DFT results

When β-K2SO4-type Tl2SeO4 is calculated with r2SCAN shifted to the HSE06 gap, the refractive index at long wavelengths is 1.97, the electronic permittivity is 3.89, the refractive index at 589 nm is 2.03, the birefringence at long wavelengths is 0.025, the birefringence at 589 nm is 0.028 and the Abbe number is 25. In the lab, it shows a refractive index of 1.9493 (at 589 nm, least principal value). When Ca4TeSe3 (space group P2/c) is calculated with r2SCAN+rVV10 shifted to the HSE06 gap, the refractive index at long wavelengths is 2.30, the electronic permittivity is 5.31, the refractive index at 589 nm is 2.43, the birefringence at long wavelengths is 0.001, the birefringence at 589 nm is 0.002 and the onset of direct absorption at 1 per μm is 3.49 eV. We ran r2SCAN+rVV10 shifted to the HSE06 gap on Fr3P2Cl9 (space group #164) and found that its refractive index at long wavelengths is 2.04, its electronic permittivity is 4.17, its refractive index at 589 nm is 2.18, its birefringence at long wavelengths is 0.014, its birefringence at 589 nm is 0.029 and its Abbe number is 8.2. When Bi3ScS6 (space group R-3) is calculated with r2SCAN+rVV10 shifted to the HSE06 gap, the refractive index at long wavelengths is 3.06, the electronic permittivity is 9.37, the refractive index at 589 nm is 3.52, the birefringence at long wavelengths is 0.159, the birefringence at 589 nm is 0.260 and the onset of direct absorption at 1 per μm is 2.57 eV. When Na2Mg2BiP (space group #99) is calculated with r2SCAN shifted to the HSE06 gap, the refractive index at long wavelengths is 2.90, the electronic permittivity is 8.38, the refractive index at 589 nm is 3.46, the birefringence at long wavelengths is 0.080, the birefringence at 589 nm is 0.275 and the onset of direct absorption at 1 per μm is 1.10 eV. When RbLuZnTe2S (space group #63) is calculated with r2SCAN+rVV10 shifted to the HSE06 gap, the refractive index at long wavelengths is 2.48, the electronic permittivity is 6.17, the refractive index at 589 nm is 2.76, the birefringence at long wavelengths is 0.111, the birefringence at 589 nm is 0.349 and the onset of direct absorption at 1 per μm is 2.21 eV. When Na2AgCaF6 (space group P1) is calculated with r2SCAN shifted to the HSE06 gap, the refractive index at long wavelengths is 1.48, the electronic permittivity is 2.18, the refractive index at 589 nm is 1.50, the birefringence at long wavelengths is 0.103, the birefringence at 589 nm is 0.122 and the Abbe number is 27. When Cu2WSe4 (space group #111) is calculated with r2SCAN+rVV10 shifted to the HSE06 gap, the refractive index at long wavelengths is 2.76, the electronic permittivity is 7.60, the refractive index at 589 nm is 3.20, the birefringence at long wavelengths is 0.218, the birefringence at 589 nm is 0.281 and the onset of direct absorption at 1 per μm is 2.25 eV. We ran r2SCAN+rVV10 shifted to the HSE06 gap on Fr2AgCl4 (space group #123) and found that its refractive index at long wavelengths is 1.76, its electronic permittivity is 3.09, its refractive index at 589 nm is 1.67, its birefringence at long wavelengths is 0.251, its birefringence at 589 nm is 0.095 and its onset of direct absorption at 1 per μm is 1.73 eV. When BaCaHfZrO6 (space group #216) is calculated with r2SCAN shifted to the HSE06 gap, the refractive index at long wavelengths is 2.00, the electronic permittivity is 3.99, the refractive index at 589 nm is 2.04, the Abbe number is 37, the onset of direct absorption at 1 per μm is 5.26 eV and the computed onset above band gap is 0.27 eV. We ran r2SCAN+rVV10 shifted to the HSE06 gap on AgBiSnSe3 (space group P21/m) and found that its refractive index at long wavelengths is 4.02, its electronic permittivity is 16.1, its refractive index at 589 nm is 5.64, its birefringence at long wavelengths is 0.639, its birefringence at 589 nm is 1.744 and its onset of direct absorption at 1 per μm is 1.40 eV. When Na3Pu2SbTe6 (space group #12) is calculated with r2SCAN+rVV10 shifted to the HSE06 gap, the refractive index at long wavelengths is 2.79, the electronic permittivity is 7.81, the refractive index at 589 nm is 3.31, the birefringence at long wavelengths is 0.276, the birefringence at 589 nm is 0.664 and the onset of direct absorption at 1 per μm is 2.06 eV. We ran r2SCAN shifted to the HSE06 gap on Tl2PdF8 (space group C2/m) and found that its refractive index at long wavelengths is 1.85, its electronic permittivity is 3.41, its refractive index at 589 nm is 2.01, its birefringence at long wavelengths is 0.225, its birefringence at 589 nm is 0.405 and its onset of direct absorption at 1 per μm is 2.03 eV. We ran r2SCAN+rVV10 shifted to the HSE06 gap on ordered PbTe0.8S0.2 (space group #166) and found that its refractive index at long wavelengths is 4.53, its electronic permittivity is 20.5, its refractive index at 589 nm is 7.21, its birefringence at long wavelengths is 0.019, its birefringence at 589 nm is 0.237 and its onset of direct absorption at 1 per μm is 1.25 eV. When YAgO2 (space group #62) is calculated with r2SCAN shifted to the HSE06 gap, the refractive index at long wavelengths is 2.18, the electronic permittivity is 4.74, the refractive index at 589 nm is 2.26, the birefringence at long wavelengths is 0.059, the birefringence at 589 nm is 0.079 and the Abbe number is 18. When K4V2O3(SO4)4 (space group #2) is calculated with r2SCAN shifted to the HSE06 gap, the refractive index at long wavelengths is 1.68, the electronic permittivity is 2.83, the refractive index at 589 nm is 1.72, the birefringence at long wavelengths is 0.050, the birefringence at 589 nm is 0.047 and the Abbe number is 23.